Computed values

1. freestanding ZrO2 membrane with (010) faces and 6 cation layers, derived from the centrosymmetric Pbcn polymorph, indexed on a 5.0 × 5.6 × 5.2 Å cell, bare: LDA on r2SCAN+rVV10 geometries (remark: not checked against measurements; the Pbcn crystal isn't quite a minimum; it may have no barrier to the lower form; only metastable) surface energy (mean of both faces) 2.64 J/m2, E_rel (reference: bulk monoclinic P21/c) 914.2 meV per cation
2. elementary step *Al(C2H5) + *H → *Al + *C2H6 on the Al-terminated (100) surface of NiAl: harmonic transition-state theory on r2SCAN+rVV10//rev-vdW-DF2 (remark: the same calculation in rev-vdW-DF2 missed its lab check on barriers) log10 k_fwd (s⁻¹ per site, unit coverages) at 200 °C -6.0, log10 k_fwd (s⁻¹ per site, unit coverages) at 300 °C -2.7, log10 k_fwd (s⁻¹ per site, unit coverages) at 400 °C -0.4, log10(k_rev/s⁻¹) at 300 °C, per site at unit coverages 0.1
3. a-InGaZnO (In:Ga:Zn = 2:3:1), Ga atom (bonded to 5 O at 1.85 to 2.03 Å), defect-free, quenched sample 3: LAK on r2SCAN geometries (remark: such values missed their lab check; a learned potential made the glass) C_Q (e²qQ/h) of ⁷¹Ga 19.8 MHz
4. (101)-oriented alpha-cristobalite SiO2 with a silanol number of 4.9 OH/nm2 (all single silanols), reaction Y-O-H* + ZrCl4 → Y-O-ZrCl3* + HCl (next cycle's ligand exchange; following O-H* + YCp3 → O-Y(C5H5)2* + CpH and then O-Y(C5H5)2* + H2O → O-Y(C5H5)(OH)* + CpH and then O-Y(C5H5)(OH)* + H2O → O-Y(OH)2* + CpH; the grafted Y is bonded to three O and one OH of the surface), 1.63 nm² cell: r2SCAN+rVV10 (remark: a surface group had already gained or lost an atom, unlike in the equation; the starting fragment isn't quite the equation's) post-reaction HOMO level of the slab relative to E_vac (any gaseous by-product removed) -7.70 eV, lowest unoccupied energy level of the product slab with respect to vacuum, without any gaseous by-product -2.79 eV, post-step minus pre-step surface dipole moment per cell (outward positive, any released gas excluded) -0.65 e Å
5. Pt(MeCp)Me3 adsorbed on hydroxylated bixbyite In2O3(111), with 3.4 bridging OH per nm², coverage 0.56 per nm², intact: r2SCAN+rVV10 (remark: not checked against measurements) adsorption energy, defined as E(adsorbate/surface) − E(surface) − E(free adsorbate) -1.01 eV
6. Ta4N5 (I4/m), Mo migration by the interstitial mechanism: PBEsol on r2SCAN geometries (remark: not checked against measurements) activation energy for migration in three dimensions 5.34 eV, highest saddle-point energy along the Mo diffusion path relative to bulk Mo 7.01 eV
7. rearranged form of bare C54-TiSi2(001), after adsorbing 11.5 F per nm², reaction F(g) → F(surface), 1.57 nm² cell: r2SCAN+rVV10 (remark: not checked against measurements; a rebuilt layer, which a real surface needn't reach) average ΔE of reaction over the coverage range from zero to the present coverage -5.29 eV
8. reaction Mo((CH3)3CN)2(N(CH3)2)2* → Mo((CH3)3CN)2(CH3NCH2)(N(CH3)2)* + H* on Mo(321) precovered with 1.8 (CH3)3CN per nm², 1.67 nm² cell: optB88-vdW//rev-vdW-DF2 (remark: the same calculation in rev-vdW-DF2 missed its lab check on clean surfaces' barriers; it may split as it lands) activation energy from the adsorbed reactant 0.80 eV
9. Ti2N (dititanium nitride) (P42/mnm, tetragonal), Pd diffusion via vacancies, on Ti's site, paired with a vacancy of Ti: r2SCAN (remark: not checked against measurements) solute–vacancy binding energy (positive = attractive) 0.58 eV
10. dissociation of adsorbed SiH2Cl2 into adsorbed SiHCl2 and adsorbed H on Ni-terminated δ-Ni2Si(100), axes ordered b < a < c, at a PF3 precoverage of 2.9 nm⁻², 1.05 nm² cell: harmonic transition-state theory on RPBE//rev-vdW-DF2 (remark: the layer rearranges into a higher form than its reference, and a lower one may exist) log10(k_rev/s⁻¹) at 300 °C, per site at unit coverages 10.4, log10 of the reactive sticking coefficient at 300 °C, neglecting site blocking by the layer -1.3
11. Si0.5Ge0.5(100)-(2×1) with the single dangling bond of every dimer atom passivated by H, band of the bend of GeH bonded to Ge and two Si (2 modes per cell) at the reacting site before the step Si-H* + HfCl4 → Si-HfCl3* + HCl, 1.2 nm² cell: r2SCAN+rVV10 (remark: not checked against measurements; one random arrangement of the alloy) out-of-plane IR intensity per cell 0.3 km/mol
12. a bilayer of ZrSSe (S-Zr-Se from the bottom) on SnSe2 midway between AbC AbC and AbC BcA stacking, sites lettered from the bottom, anions in capitals, strained to a common lattice: optB86b-vdW (remark: not checked against measurements; sensitive to the choice of valence shells) relative energy with respect to AbC AbC stacking 21.48 meV per unit cell, van der Waals gap (distance between facing atomic planes) 3.128 Å
13. polar orthorhombic (Pca21) Hf0.75Zr0.25O2 with Ge on 3.12% of the cation sites, stress-free, one quasi-random Hf23Zr8GeO64 cell, uniform polarization reversal with oxygen crossing the cation planes, through Pbcm: HSE06 on r2SCAN+rVV10 geometries theoretical band gap E_g (at the transition state) 5.30 eV
14. GaAs (gallium arsenide), Ir_{Ga} center, in its lowest form at each charge: HSE06 (remark: the spin is unsure) ΔE_form at ε_vol = -1.5% (hydrostatic), q = -1, E_F at VBM -7 meV, ΔE_form at ε_vol = +1.5% (hydrostatic), q = -1, E_F at VBM 7 meV, formation energy relative to the unstrained crystal at -2% biaxial strain in the (001) plane, most stable orientation, defect charge -1, Fermi energy at the valence band edge -100 meV, formation energy relative to the unstrained crystal at +2% biaxial strain in the (001) plane, most stable orientation, defect charge -1, Fermi energy at the valence band edge -133 meV, ΔE_form (-1% strain, uniaxial stress ∥ [110], q = -1, E_F at VBM, most stable orientation) -63 meV, ΔE_form (+1% strain, uniaxial stress ∥ [110], q = -1, E_F at VBM, most stable orientation) -32 meV
15. monoclinic hafnium oxide, Si_{Hf}–W_{Hf} pair, net spin 2 μB at charge -2 and 1 μB at charge -3, in a metastable form at charge -2: DD-r2SCAN (remark: the pair isn't bound at some charges) total mass-weighted distortion ΔQ (-2/-3) 1.77 amu^½ Å, largest atomic displacement between the -2 and -3 charge states 0.17 Å
16. the gas-phase oxidative addition Ru(C2H5)Cp(CO) + HF → RuH(C2H5)CpF(CO): r2SCAN-D4//ωB97X-D3(BJ) (remark: the same calculation in ωB97M-V missed its lab check on activation energies; part of the path wasn't followed, so the barrier may be higher) activation enthalpy at 298 K relative to the separated reactants on the singlet surface 53.9 kJ mol⁻¹
17. BAs (F-43m) with Te on 1.56% of the As sites (5.7×10²⁰ cm⁻³), periodic array of neutral dopants, at the undoped r2SCAN lattice: r2SCAN (remark: not checked against measurements) SOC-induced change in E_F − E_CBM (undoped host, rigid-band approximation, same electron concentration) -0.001 eV
18. the reaction Rh(CH2CHCHCH2)(Cp)* → Rh(cyclo[CCHCHCHCH])(CH2CHCHCH2)* + H* on Rh(111): RPBE//rev-vdW-DF2 (remark: an adsorbate's ring lies on the surface, and has nearly left its metal) activation energy from the adsorbed reactant 0.69 eV
19. amorphous Si3N4 with 4.3 NH2/nm² and 4.3 NH/nm², band of the Si-N stretch of NH bonded to Hf and two Si (one mode per cell) at the reacting site after the step N-H* + Hf(NMe2)4 → N-Hf(NMe2)3* + HNMe2, 1.2 nm² cell: rev-vdW-DF2 (remark: one small patch, and a learned potential made the glass; the product may have lower forms) average length of the stretching bonds 1.780 Å
20. GaN (gallium nitride), Li_{Ga}–O_{N} pair, charge +1, spin 1, about C1 symmetry, nucleus: Ga with 4 N at 1.92 to 1.95 Å, 1.95 Å from the atom with the most spin: PBEsol on HSE06 geometries (remark: the isotropic part lacks core polarization) gallium-69 contact hyperfine constant -36.0 MHz, anisotropic part (A∥ − a_iso)/2 of the ⁶⁹Ga hyperfine interaction 1.03 MHz
21. hydroxylated α-Al2O3(0001) slab bearing 15.3 bridging OH per square nanometer of surface, band of the antisymmetric deformation of CH3 bonded to Al (10 modes per cell) at the reacting site after the step O-SiMe3* + Al2Me6 → O-Al2Me5* + SiMe4 (earlier: SiMe3(NMe2) binds at O-H and loses NMe2 as HNMe2), 1.4 nm² cell: PBEsol (remark: not checked against measurements; the product may have lower forms) out-of-plane IR intensity per cell 9.2 km/mol
22. InGaZnO4 (IGZO) (P2/m, monoclinic), Mg_{Zn}–V_{Zn} pair, with its cations ordered, net spin 1 μB at charge +1 and 0 μB at charge 0: HSE06 (remark: one charge is never the lowest (negative U)) total mass-weighted distortion ΔQ (+1/0) 3.20 amu^½ Å, largest atomic displacement between the +1 and 0 charge states 0.27 Å
23. amorphous In-Ga oxide (In:Ga = 1:2), O atom (bonded to 3 Ga; 3.12 Å from the defect) at interstitial H (charge -1; as H on metal; nearest metals Ga at 1.6 Å, Ga at 2.2 Å, Ga at 2.6 Å, In at 2.8 Å and Ga at 3.1 Å): HSE06 on r2SCAN geometries (remark: such values missed their lab check; a learned potential made the glass; usually not the lowest form at this charge) ¹⁷O quadrupole coupling constant (C_Q) 5.59 MHz
24. unmodified gold (111), ordered monolayer of the alcohol C10H5F17O (R-OH → RO* + ½ H2, R = 1H,1H,2H,2H-perfluorodecyl), 2.75 molecules per nm², 1 per cell: BEEF-vdW on rev-vdW-DF2 geometries (remark: not checked against measurements; without the herringbone reconstruction) per-molecule reaction energy ΔE_r (from the uncoated surface and gaseous reactant, ΔE_r < 0 favorable) 0.37 eV, bare-substrate work function 5.37 eV
25. Ga-doped polar orthorhombic Hf0.75Zr0.25O2 (Pca2₁) with Ga on 12.5% of cation sites and charge-compensating vacancies on 3.12% of O sites, stress-free, one quasi-random Hf21Zr7Ga4O62 cell, uniform polarization reversal with the polar and spacer layers swapping roles: LDA (remark: not checked against measurements) transition-state energy for polarization switching, relative to the initial polar state 59.3 meV per formula unit, relative energy of the reversed state (initial state = 0, dopants not redistributed) 48.7 meV per formula unit, ferroelectric polarization P_s along c, half of the total reversal 2P_s 43.5 μC/cm²
26. MoI4* + SiH3* → MoI3* + SiH3I* over the Mo/Si-terminated (110) surface of the tetragonal polymorph of MoSi2: optB88-vdW//rev-vdW-DF2 (remark: the same calculation in rev-vdW-DF2 missed its lab check) E_a relative to separately adsorbed reactants 0.52 eV
27. ZrSiO4 (I41/amd), N on O's site next to a vacancy of O, charge 0, spin 1/2, about Cs symmetry, nucleus: O with 1 Si at 1.63 Å and 2 Zr at 2.16 to 2.24 Å, 3.54 Å from the atom with the most spin, mean of 2 alike: r2SCAN on HSE06 geometries (remark: this charge is never the stable one; in a test radical the isotropic part was over 25% off the all-electron value) ¹⁷O A_iso -6.99 MHz, A_dip(¹⁷O) (A∥ = A_iso + 2A_dip) -2.77 MHz
28. hexagonal GaN (P63mc) with Sb substituting for 2.78% of the N atoms (1.2×10²¹ cm⁻³), periodic array of neutral dopants, at the undoped r2SCAN lattice, no spin-orbit coupling: LAK on r2SCAN geometries (remark: not checked against measurements) impurity scattering potential for electrons (rms matrix element times cell volume) at q = 0.61 Å⁻¹ and 1.21 eV from the conduction band edge 62 eV Å³
29. argutite (germanium dioxide), Ga_{Ge} center, charge 0, spin 1/2, about Cs symmetry, nucleus: O with 3 Ge at 1.86 to 1.92 Å, 2.66 Å from the atom with the most spin, mean of 2 alike: DD-PBE0 on HSE06 geometries ¹⁷O A_iso -1.54 MHz, A_dip(¹⁷O) (A∥ = A_iso + 2A_dip) -3.92 MHz, ¹⁷O quadrupole coupling constant 7.58 MHz, ∫(ρ↑ − ρ↓) dV over the atom's Voronoi cell 0.018 electrons
30. hydroxylated w-ZnO(0001) with a bridging OH coverage of 5.6 nm⁻², B atom (in B2H6; bonded to 3 H, and to O of the surface) of reacted B2H6 (rearranged), coverage 0.92 per nm²: r2SCAN ΔSCF on r2SCAN+rVV10 geometries (remark: not checked against measurements; the slab has an unscreened polarization field; other products may be lower) B 1s CLS vs. the B site with 4 H and one B as bonded neighbors in gas-phase B2H6 -3.21 eV, initial-state B 1s binding energy shift with respect to B bound to 4 H and another B in gaseous B2H6 -1.17 eV, core-hole screening contribution to the B 1s binding energy shift with respect to B bound to 4 H and another B in gaseous B2H6 -2.04 eV
31. HfSiO4 (I41/amd), F on O's site next to a vacancy of O, charge +3, C1 symmetry, atom: the defect's F, with 2 Hf and 2 O as neighbours: PBEsol at r2SCAN's lattice highest single-atom vibrational wavenumber with all other atoms frozen 438 1/cm
32. a-InGaZnO (In:Ga:Zn = 3:1:1), O atom (bonded to 1 In, 1 Ga and 1 Zn at 1.86 to 2.19 Å), defect-free, quenched sample 8: LAK on r2SCAN geometries (remark: such values missed their lab check; a learned potential made the glass) ¹⁷O quadrupole coupling constant (C_Q) 4.72 MHz